Simulation summary

Calculations on CsLa2Y2Te5 (R-3m) with r²SCAN+rVV10 yield a volumetric mass density of 5.87 g cm⁻³, an atomization energy per atom of 4.76 eV per atom and a D(E_F) of 0.477 per eV per atom.
Calculations on TiAlLaBaO6 (P4mm) with DFT-r2SCAN yield a volumetric mass density of 6.25 g cm⁻³, an energy relative to competing phases of 31 meV/atom and an atomization energy per atom of 6.61 eV per atom.
With r²SCAN+U, we obtain for Ni3Na2O7 (P-1) a volumetric mass density of 4.31 g cm⁻³ and an energy relative to competing phases of 51 meV/atom.
With DFT-r2SCAN, we obtain for InNi2Sc2 (P4/mbm) a volumetric mass density of 6.34 g cm⁻³, an energy relative to competing phases of 14 meV/atom, an atomization energy per atom of 4.48 eV per atom and a D(E_F) of 0.53 per eV per atom.
Calculations on SiSe (Cmcm) with r²SCAN+rVV10 yield a volumetric mass density of 3.62 g cm⁻³, an energy relative to competing phases of 49 meV/atom and an atomization energy per atom of 4.09 eV per atom.
With DFT-r2SCAN, we obtain for NiP4 (P21/c) a volumetric mass density of 4.02 g cm⁻³, an energy relative to competing phases of 42 meV/atom, an atomization energy per atom of 3.86 eV per atom and a D(E_F) of 0.46 per eV per atom.
In the lab, ThBaO3 (phase not stated) shows a density of 7.66 g/cm³. With DFT-r2SCAN, we obtain for ThBaO3 (Pnma) a volumetric mass density of 7.58 g cm⁻³, an energy relative to competing phases of 10 meV/atom and an atomization energy per atom of 6.93 eV per atom.
With DFT-r2SCAN, we obtain for zeta-phase Ta4C3 a volumetric mass density of 14.68 g cm⁻³, an atomization energy per atom of 8.52 eV per atom and a D(E_F) of 0.20 per eV per atom.
Calculations on Li4MgSi2 (R-3m) with r²SCAN+rVV10 yield a volumetric mass density of 1.76 g cm⁻³, an energy relative to competing phases of 93 meV/atom, an atomization energy per atom of 2.74 eV per atom and a D(E_F) of 0.21 per eV per atom.
With r²SCAN+rVV10, we obtain for Tb2Br3 (C2/m) a volumetric mass density of 6.29 g cm⁻³ and an energy relative to competing phases of -16 meV/atom.
Calculations on chalcopyrite-type LiPN2 with r²SCAN+rVV10 yield a volumetric mass density of 2.97 g cm⁻³, an energy relative to competing phases of -216 meV/atom and an atomization energy per atom of 4.70 eV per atom.
Calculations on Ta6InC3Se6 (P31m) with DFT-r2SCAN yield a volumetric mass density of 9.03 g cm⁻³, an atomization energy per atom of 6.28 eV per atom and a D(E_F) of 0.296 per eV per atom.